Q: What does DFT-r2SCAN give for wurtzite SiGe (P63mc, #186)?
A: The isotropic aggregate V_P is 6.605 km s⁻¹, the transverse sound velocity v_t of the polycrystalline aggregate is 4.024 km s⁻¹ and the θ_D from the mean sound velocity is 476.7 K.